Simulation summary

At the rev-vdW-DF2 on r2SCAN+rVV10 geometries level, one Pt atom on free-standing monolayer 1T-PtSe2 with one Pt vacancy (remark: not checked against measurements; a trap on the path costs more to leave; from below, a trap on the path costs more to leave) shows a through-sheet diffusion barrier from above, starting at the landing site of 0.08 eV and a ΔE‡ for upward passage through the sheet, relative to the landing site on the lower face of 2.28 eV.
At the r2SCAN + T-matrix and Boltzmann transport level, Fe on In's site in bixbyite In2O3 [Ia-3] (S6-symmetric In site, charge +2, 3 unpaired electrons, no free-carrier scattering, 1e20 defects/cm³) (remark: this method missed its lab check on dopants that give free carriers; leaves out scattering by the defect's spin or reorientation; the change in the bonds probably reaches beyond the atoms calculated) shows a mean rate of pure mass-difference scattering of phonons by defects at 0.5 THz of 0.0041 ns⁻¹, a mean rate of pure mass-difference scattering of phonons by defects at 1 THz of 0.062 ns⁻¹, a mean rate of pure mass-difference scattering of phonons by defects at 1.5 THz of 0.32 ns⁻¹, a mean rate of pure mass-difference scattering of phonons by defects at 2 THz of 1.1 ns⁻¹, a mean rate of pure mass-difference scattering of phonons by defects at 3 THz of 10 ns⁻¹ and a mean rate of pure mass-difference scattering of phonons by defects at 4 THz of 23 ns⁻¹.
According to r2SCAN+rVV10, single Mn atom on freestanding monolayer 1H-WSe2 with a V_W defect (where it lands from above, in a periodic sheet of 80 atoms) has an E_HOMO − E_vac (atom side) of -4.72 eV and a lowest unoccupied eigenvalue aligned to the electrostatic vacuum potential on the atom's side of -4.39 eV.
At the r2SCAN level, a Ge dangling bond (backed by two Si and one Ge) near the interface of SiO2 on relaxed Si0.5Ge0.5(001) (0.5 Å into the Si0.5Ge0.5 from interface 2) (remark: one site in one model; one charge is only metastable; the same calculation in HSE06 failed its lab check on Si and SiC) shows a Fermi level position above the Si0.5Ge0.5 VBM where the stable charge state changes between +1 and 0 of -0.71 eV and a Fermi level position above the Si0.5Ge0.5 VBM where the stable charge state changes between 0 and -1 of -0.09 eV.
According to ωB97M-V//ωB97X-D3(BJ), WSCl2⁺ → WSCl⁺ + Cl (gas phase) (remark: not checked against measurements) has a ΔE of dissociation at 0 K of 4.49 eV.
According to transition-state theory on r2SCAN+rVV10, the reaction Mo(C6H6)2 → C12H11Mo* + H* (by C-H scission) at a full inhibitor layer of bis(dimethylamino)dimethylsilane (bound by SiMe2(NMe2)2 → SiC6H17N2* + ½ H2; 2.0 per nm²) on bare Mo(110) (1.54 nm² cell, gas at 10 Pa) (remark: not checked against measurements; a structure isn't fully relaxed; an unconfirmed saddle; the inhibitors move aside, over an unknown barrier; with estimated vibrations) has a log10 γ (γ = reaction probability per collision) at 250 °C of -14.1.
At the HSE06 level, monoclinic ZrO2, space group P21/c, with Gd on 6.25% and Nb on 6.25% of cation sites (stress-free, one quasi-random Zr28Gd2Nb2O64 cell) (remark: not checked against measurements; 4f levels left out) shows a calculated band-gap energy (counting any defect levels) of 4.65 eV.
According to transition-state theory on rev-vdW-DF2//r2SCAN+rVV10 (no better than guessing on published processes), the initial uptake of isopropoxodimethylaluminium after the inhibitor acetylacetone (enol) (100 Pa; a full layer wherever it stays) on bare Cu(111) versus amorphous SiO2 with 4.1 OH per nm² (precursor at 10 Pa) (remark: this method missed its lab check on sticking probabilities; first steps on ideal surfaces, not a film's selectivity; one patch of a glass that a learned potential made; the limits are for a further step that takes 1 s or no time; the reference surface relaxed to a lower form; the slab has a lower form; this approach missed its lab check on selectivity; uptake on Cu(111) is rough; uptake on SiO2 may be too high) has a lower bound on log10(r_uptake on Cu(111) / r_uptake on SiO2) at 250 °C of -1.3, a lower bound on log10(r_uptake on Cu(111) / r_uptake on SiO2) at 350 °C of -1.9, an upper bound for the uptake rate on Cu(111) relative to that on SiO2, as log10, at 250 °C of -0.1 and an upper bound for the uptake rate on Cu(111) relative to that on SiO2, as log10, at 350 °C of -0.4.